{"compound": "monoclinic hafnium(IV) oxide", "system": "Cu substitutional on Hf (CuHf), net spin 1 μB at charge -2 and 0 μB at charge -3", "method": "HISS", "remark": "the host also self-traps holes; such values missed their lab check", "Eem^vert (h⁺ capture, initial q = -3) [eV]": 3.79, "vertical optical ionization energy, hole to the valence band, initial charge state -2 [eV]": 6.19}